First-principles data

Crystal, Space group, Theory, Barium 5d density of states at the Fermi energy per eV per barium atom, Iridium 5d density of states at the Fermi energy per eV per iridium atom
orthorhombic Ba2Ir3, "Cmce, No. 64", DFT (r2SCAN), 0.13, 0.71